Computed values

| Formula | Space group | Functional | Energy separation ΔE to the next valence band [eV] |
|---|---|---|---|
| orthorhombic K3GaH6 | #36 | DFT (r2SCAN) | 0.06 |
| orthorhombic La2O2(O2) | #71 | DFT (r2SCAN) | 0.44 |
| tetragonal AlF3 | #127 | DFT (r2SCAN) | 0.00 |
| triclinic C23H13Cl2NO | #2 | r2SCAN+rVV10 | 0.05 |
| monoclinic Al2Se2ICl | #8 | r2SCAN+rVV10 | 0.70 |
| orthorhombic Rb3MoN3 | #63 | DFT (r2SCAN) | 0.00 |
| TaNbIr2Ge2 | Pm | DFT (r2SCAN) | 0.00 |
| MgCdGe2P4 | I-4 | DFT (r2SCAN) | 0.11 |
| tetragonal Tl4PbTe3 | #140 | r2SCAN+rVV10 | 0.66 |
| orthorhombic Na2LuMoO4(PO4) | #73 | DFT (r2SCAN) | 0.00 |
| monoclinic Cs3TlCl6 | #14 | r2SCAN+rVV10 | 0.00 |
| monoclinic Sr5PbSe6 | #12 | r2SCAN+rVV10 | 0.02 |